| crystal | symmetry | case | experimental value | method | remark | result |
|---|---|---|---|---|---|---|
| GaBN₂ | Pmm2 | external pressure of 4.5 GPa | - | DFT-LDA | - | cell volume per atom 10.0 Å3/atom |
| Be3ZnTe4 | R3m | - | - | DFT (PBEsol) | - | cell volume per atom 23.5 Å3/atom |
| MgZnGeO₄ | Imma | +2% axial strain along [100] at fixed cross-section | - | DFT (PBE) | - | calculated smallest direct gap 1.891 eV |
| α-germanium selenide | - | biaxial ε∥ = -1%, (100) plane | - | DFT-LDA | - | strain energy 1.628 meV/atom; mean biaxial stress (tension positive) -1.233 GPa |
| MnCoPdCu | Pmm2 | - | - | MACE-MPA-0 (machine-learned potential) | - | cell volume per atom 13.2 Å3/atom |
| rutile magnesium fluoride | - | - | density 3.18 g/cm³ (Irtran 1), a = 4.62 Å (tP6) | DFT (PBEsol) | - | crystallographic density Dx 3.137 g/cm³; mean NN distance 1.990 angstrom; cell length a 4.640 angstrom; c 3.064 angstrom; average Mg-site bond length (6 nearest neighbors) 1.999 angstrom |
| ZrTiN₂ | Cmmm | biaxial ε∥ = +1%, (010) plane | - | DFT (r2SCAN) | - | cell length a 8.966 angstrom; unit-cell edge length b 12.44 angstrom; c 3.159 angstrom; crystallographic density Dx 6.300 g/cm³; mean NN distance 2.173 angstrom; d_min(Ti–first shell) 2.120 angstrom |
| Ba2TiSnO6 | Pmm2 | +1% biaxial strain in the (001) plane | - | CHGNet 0.3.0+D3(BJ) (machine-learned potential) | - | strain energy 2.299 meV/atom; mean biaxial stress (tension positive) 2.656 GPa |
| CdZnGa₄O₈ | F4̄3m | cell parameters taken from CdZnAl₄O₈ | - | DFT (PBEsol) | - | low-frequency dielectric constant 9.6 |
| Ge₂SSe | R3̄m | - | - | DFT (PBEsol) | - | second-order elastic constant C44 73.31 GPa; νH 0.203; longitudinal wave velocity of the polycrystalline aggregate 5.116 km s⁻¹; polycrystalline transverse sound velocity 3.125 km s⁻¹; Debye characteristic temperature from elastic data 377.0 K |
| InAlN2 | P3m1 | - | - | optB88-vdW | - | Debye characteristic temperature from elastic data 528.3 K |
| sodium bismuth titanate (NaBiTi₂O₆) | R3 | - | - | DFT-LDA | doubtful: it includes the strain energy of another functional's geometry | total energy with respect to the P4/mmm structure -45.27 meV/atom |